First-principles data

| Compound | System | Theory | Greatest force pulling the F back [eV/Å] | Rise of the F at the greatest force [Å] | Angle of its flight from the normal (as the F comes clear) [degrees] | Kinetic energy of its lateral motion (as the F comes clear) [eV] | Kinetic energy of the slab (as the F comes clear) [eV] | Largest displacement in the slab (as the F comes clear) [Å] |
|---|---|---|---|---|---|---|---|---|
| slab of Si(100)-(2×1) with the dimer atoms capped by one OH each along one side of the row and one H each along the other, and 3.4 OH per nm² subsequently exchanged for F | recoil ejection of F from the surface, kick along the outward normal to the F atom, which has 1 F-Si bond to the surface and is outermost, 1.18 nm² cell at 0 K, one trajectory after a recoil of 6.816 eV | r2SCAN molecular dynamics | 3.90 | 0.53 | 18 | 0.08 | 0.32 | 0.44 |
| F-modified TiN(100) (8.4 F nm⁻² added to the bare surface) | recoil ejection of F from the surface, kick along the outward normal to the F atom, which has 1 F-Ti bond to the surface and is outermost, 0.71 nm² cell at 0 K, one trajectory after a recoil of 6.553 eV | r2SCAN molecular dynamics | 3.90 | 0.53 | 3 | 0.00 | 0.12 | 0.18 |
| Si0.5Ge0.5(100)-(2×1), with one H on each dimer atom, then modified (H replaced by F: 0.8 per nm²) | recoil ejection of F from the surface, kick along the outward normal to the F atom, which has 1 F-Si bond to the surface and lies 0.06 Å below the highest atom, 1.22 nm² cell at 0 K, one trajectory after a recoil of 6.773 eV | r2SCAN molecular dynamics | 3.82 | 0.53 | 16 | 0.07 | 0.26 | 0.47 |